Formula	Symmetry	Case	Functional	Remark	Result
TaIrSi(1 0 0) surface	Pnma	terminated by a half layer of Ta, with Ir beneath	DFT (r2SCAN)	-	work function 4.23 eV
1:2 ordered perovskite Ba$_{3}$MgNb$_{2}$O$_{9}$	-	nitrogen incorporated on the oxygen sublattice, atomic position 3e: 0.5, 0, 0	r2SCAN with HSE06 band edges	-	emission width at 300 K (electron capture at charge 0) 0.63 eV
rutile SnO2	P42/mnm	Ca on Sn's site, in the growth that favours it most	r2SCAN with HSE06 band edges	-	formation energy with Fermi level at valence band top (charge +1) 5.63 eV; formation energy with Fermi level at valence band top (charge 0) 5.57 eV; formation energy with Fermi level at valence band top (charge -1) 5.72 eV; formation energy with Fermi level at valence band top (charge -2) 7.23 eV
chalcopyrite MgGeAs$_{2}$	-	antisite magnesium on the germanium sublattice	hybrid DFT (HSE06)	further charges may be stable	transition level above valence band (-1/-2) 0.45 eV; transition level below conduction band (-1/-2) 1.08 eV